{"compound": "HfZrS4", "space_group": "P2/m", "system": "sheet, 2 layers", "method": "DFT-LDA", "E_vac − E_VBM [eV]": 6.49}